Simulation summary

## InGaSSe2 (space group R3m)
HSEsol results
theoretical smallest direct gap: 1.346 eV

## InGaAsSb (space group P3m1), (11-20) surface, 6.5 Å film
optB88-vdW results
theoretical smallest direct gap: 1.057 eV

## InGaAl3Sb5 (space group Imm2)
HSEsol results
theoretical smallest direct gap: 1.233 eV

## SrO3 (space group Aea2)
DFT-LDA results
theoretical smallest direct gap: 2.267 eV

## Pb2CdTe3 (space group P-3m1, No. 164)
N12-SX results
theoretical smallest direct gap: 1.283 eV

## marrite (AgPbAsS3)
DFT (PBEsol) results
theoretical smallest direct gap: 1.185 eV

## LaAuS2 (space group C2/m, No. 12), (010) facet, 11.5 Å film
r2SCAN+D3(BJ) results
theoretical smallest direct gap: 1.792 eV

## TlInF3 (space group I4/mmm, No. 139), (100) facet, 6.5 Å film
HSEsol results
theoretical smallest direct gap: 3.155 eV

## In3Ga3SeTe5 (space group Cm), sheet, 1 layer
HSE06+D3 results
theoretical smallest direct gap: 2.083 eV

## Ge2Si (space group P2/m, No. 10)
r2SCAN meta-GGA results
theoretical smallest direct gap: 0.721 eV

## MgHgI2, (11-20) film, about 8 Å thick (on the ordered crystal's own axes)
HISS results
theoretical smallest direct gap: 2.419 eV

## Fr2TeS2 (space group Cmc21, No. 36), (110) facet, 19.2 Å film
HSE06 hybrid DFT results
theoretical smallest direct gap: 2.345 eV

## sodium peroxide (NaO) (space group P63/mmc, No. 194), (11-20) facet, 3.7 Å film
HISS results
theoretical smallest direct gap: 3.170 eV

## ilmenite-type zinc metasilicate, (11-20) facet, 4.8 Å film
HSE06 hybrid DFT results
theoretical smallest direct gap: 4.561 eV

## HfO2 (space group Pbcn), (100) surface, 9.8 Å film
r2SCAN+D3(BJ) results
theoretical smallest direct gap: 4.583 eV
experiment: bulk HfO2 (phase not stated): smallest direct gap 5.9 eV

## CsTlZn2Sb2 (space group P-3m1, No. 164)
HISS results
theoretical smallest direct gap: 1.215 eV

## ZrNH (space group F-43m, No. 216), (110) facet, 5.3 Å film
HISS results
theoretical smallest direct gap: 2.444 eV

## Cd2Hg2ZnSe5 (space group I-4m2, No. 119), (100) facet, 8.5 Å film
HISS results
theoretical smallest direct gap: 1.964 eV

## Be2Zn3SSe4 (space group Cm), (010) surface, 3.8 Å film
HISS results
theoretical smallest direct gap: 4.424 eV

## PbTe2 (space group Pnnm, No. 58), (001) facet, 11.8 Å film
HSE06 hybrid DFT results
theoretical smallest direct gap: 0.558 eV

## Al2S3 (space group C2/m), (100) surface, 7.4 Å film
HSE12 results
theoretical smallest direct gap: 3.129 eV
experiment: bulk Al2S3 (α, P61): band gap 4.1 eV (300 K)

## Cs2AuH5 (space group I4mm)
TASK results
theoretical smallest direct gap: 2.651 eV

## potassium hexafluoroarsenate (KAsF6) (space group R-3m, No. 166), (11-20) facet, 7.5 Å film
HISS results
theoretical smallest direct gap: 9.644 eV

## ordered SrSe0.8Te0.2 (space group I4/m, No. 87), (001) facet, 6.3 Å film
DFT (PBEsol) results
theoretical smallest direct gap: 2.263 eV

## Fr2SnI4 (space group I4/mmm, No. 139), (100) facet, 15.3 Å film
HISS results
theoretical smallest direct gap: 1.919 eV

## SnZnGe2O6 (space group C2/c)
HSE06 hybrid DFT results
theoretical smallest direct gap: 3.357 eV

## Al3B5N5P3 (space group Cm), sheet, 2 layers
HSE06+D3(BJ) results
remark: doubtful: the cell may not be fully relaxed
theoretical smallest direct gap: 2.817 eV

## Li2PdI6 (space group P-31m, No. 162), free-standing 2D crystal, 2 layers
rev-vdW-DF2 results
theoretical smallest direct gap: 0.933 eV

## Ge9C, (010) film, about 8 Å thick
HSE06 hybrid DFT results
theoretical smallest direct gap: 0.506 eV

## Li2CaAg2P2 (space group R-3m, No. 166), (10-11) facet, 7.3 Å film
HSE06 hybrid DFT results
theoretical smallest direct gap: 0.956 eV

## cobalt phosphosulfide (CoPS) (space group P21/c, No. 14), (010) facet, 13.4 Å film
HSE06 hybrid DFT results
theoretical smallest direct gap: 0.971 eV

## Ga2STe2 (space group Imm2, No. 44), (100) facet, 12.3 Å film
HSEsol+SOC results
theoretical smallest direct gap: 2.373 eV